{"compound": "BaCaPCl", "space_group": "R3m", "method": "r2SCAN", "net magnetic moment μ [μ_B/atom]": 0.0}
{"compound": "Fe2CoBe", "space_group": "F-43m", "method": "r2SCAN", "density ρ [g/cm^3]": 7.16, "ΔE vs. competing phases [meV/atom]": 177, "atomization energy per atom [eV atom⁻¹]": 4.49, "density of states at the Fermi energy [per eV per atom]": 0.75}
{"compound": "CrB-type TaB", "method": "r2SCAN with the coupling to phonons", "electronic specific heat coefficient γ calculated with r2SCAN [mJ/(mol K²)]": 1.18}
{"compound": "Sn6SiO8", "space_group": "P63mc", "system": "(11-20) surface", "method": "r2SCAN", "E_surf [J/m2]": 0.3}
{"compound": "Lu2HfSe5", "space_group": "C2/m", "system": "temperature: 300", "method": "Boltzmann equation in PET-MAD, on a structure that the potential relaxed and DFT didn't", "isotropic average of the lattice thermal conductivity κ_l at room temperature from MLP-based BTE calculations [W m-1 K-1]": 3.23, "lattice thermal conductivity along the most conductive direction at room temperature from the Boltzmann transport equation with a machine-learned potential [W m-1 K-1]": 4.77, "lowest directional lattice thermal conductivity at room temperature from the Boltzmann transport equation with a machine-learning interatomic potential [W m-1 K-1]": 1.50, "κ_L anisotropy (max/min) at room temperature from the phonon BTE with an ML potential": 3.18, "mean phonon thermal conductivity κ_ph at room temperature for isotopically pure material (Boltzmann transport, machine-learned force field) [W m-1 K-1]": 3.25, "phonon ⟨Γ/ω⟩ at room temperature (MLIP, BTE) [%]": 2.20}
{"compound": "Pd2Ga2O7", "space_group": "P2/m", "method": "HSE06", "calculated direct band gap [eV]": 1.88}
{"compound": "ordered Mg0.5Cd0.5S", "space_group": "P3m1", "method": "HSE06", "calculated band gap [eV]": 2.4}
{"compound": "InGa2P3", "space_group": "Imm2", "method": "r2SCAN+rVV10", "density ρ [g/cm^3]": 4.42, "ΔE vs. competing phases [meV/atom]": 15, "atomization energy per atom [eV atom⁻¹]": 3.67}